{"formula": "pristine tungsten (110) substrate", "case": "surface W atom (bonded to 10 W, and to F of the adsorbate; 0.1 Å above the adsorbate-free surface's top heavy atom; one of 4 alike) beside reacted SiF4 (split into F3Si (on W) and F (on W)), surface concentration Γ = 0.88 nm⁻²", "xc": "RPBE ΔSCF on r2SCAN+rVV10 geometries", "remark": "its lab check passed, but had no case like this; other products may be lower", "BE(W 4f7/2) relative to the Fermi edge with single-line experimental calibration [eV]": 31.37, "EB(W 4f7/2) − EB(substrate W 4f7/2) [eV]": -0.02}